Calculated properties

1. orthorhombic Ba2BiSb2 in No. 71, (011) surface plane, Sb-terminated, with Ba beneath: r²SCAN+rVV10 direction-averaged surface stress (tensile positive) 0.6 N/m
2. monoclinic RuAsSe in No. 4, bromine-for-selenium substitution, at (0.35, 0.88, 0.88) on Wyckoff site 2a, growth optimized to form this defect: r²SCAN with HSE06 band edges (remark: further charges may be stable) defect formation energy of the +1 charge state for EF at the valence band edge 0.46 eV, defect formation energy of the 0 charge state for EF at the valence band edge 1.89 eV
3. monoclinic Mg2NbN3 in No. 15, hydrogen interstitial, under the most favorable growth conditions for the defect: r²SCAN with HSE06 band edges defect formation energy of the +1 charge state for EF at the valence band edge -0.04 eV, defect formation energy of the -1 charge state for EF at the valence band edge 3.85 eV
4. monoclinic LaNb3O9 in No. 11, (10-2) surface plane, terminated by 2 O, with 2 O and LaO beneath, from the bulk band edges: DFT-r2SCAN valence band maximum below the vacuum level 7.65 eV
5. orthorhombic CdSnAsP in No. 24, antisite tin on the cadmium sublattice: r²SCAN+rVV10 with HSE06 band edges (remark: further charges may be stable) transition level ε(2+/+) measured from the VBM 0.73 eV, transition level ε(2+/+) measured down from the CBM 0.02 eV, transition level ε(+/0) measured from the VBM 0.74 eV, donor ionization energy (+/0) 0.01 eV
6. PtTeSe4 in C2/m, interstitial Te, in the growth that favours it most: r²SCAN+rVV10 with HSE06 band edges (remark: further charges may be stable) defect formation energy of the +4 charge state for EF at the valence band edge 1.43 eV, defect formation energy of the +2 charge state for EF at the valence band edge 1.35 eV, defect formation energy of the +1 charge state for EF at the valence band edge 1.75 eV, defect formation energy of the 0 charge state for EF at the valence band edge 2.17 eV
7. ZnS, nitrogen hopping between interstitial positions, zinc-blende, q=-1: RPA+ on r²SCAN's orbitals (remark: this method missed its lab check) migration energy barrier for 3D percolation 1.42 eV
8. tetragonal MnAlSi in No. 107, silicon monovacancy: r²SCAN with HSE06 band edges (remark: further charges may be stable) emission FWHM at 300 K for hole capture in charge state -4 0.23 eV
9. Ba3(BO3)As in P63/mmc, N on O's site: DD-RSH-CAM (remark: further charges may be stable) acceptor ionization energy (0/−) 0.85 eV, transition level ε(0/−) measured down from the CBM 2.02 eV
10. Ti0.233Zr0.767S3 in P21/m, random alloy: DFT-HSE06 bandgap calculated with spin–orbit coupling (SOC) 1.75 eV, calculated direct gap Eg^dir 1.79 eV, calculated band gap bowing parameter 0.24 eV
11. L12 ScGa3, (111) surface plane, ScGa3-terminated, with ScGa3 beneath: DFT-r2SCAN surface energy per unit area 0.84 J m-2
12. orthorhombic Mn2B, (010) surface plane, Mn-terminated, with Mn2B2 beneath: DFT-r2SCAN surface energy per unit area 2.59 J m-2
13. wurtzite GaP in P63mc, P on Ga's site: r²SCAN with HSE06 band edges transition level ε(2+/+) measured from the VBM 0.85 eV, transition level ε(2+/+) measured down from the CBM 1.31 eV, transition level ε(+/0) measured from the VBM 0.97 eV, donor ionization energy (+/0) 1.19 eV, acceptor ionization energy (0/−) 1.80 eV, transition level ε(0/−) measured down from the CBM 0.36 eV
14. alpha-quartz SiO2 in No. 154, copper interstitial paired with a zirconium-for-silicon substitution: DFT-HSE06 (remark: the host may rearrange around Zr_Si–Cu_i(-1)) metastable acceptor ionization energy (0/−) 5.06 eV, metastable transition level ε(0/−) measured down from the CBM 2.73 eV
15. orthorhombic CsNbB2O6 in No. 31, (110) surface plane, terminated by a half layer of O, with B, a half layer of O and O beneath, from the bulk band edges: DFT-HSE06 E_vac − E_CBM 2.02 eV
16. tetragonal CsNaTe in No. 129, sodium self-interstitial: r²SCAN+rVV10 with HSE06 band edges transition level ε(+/0) measured from the VBM 2.84 eV, donor ionization energy (+/0) 0.06 eV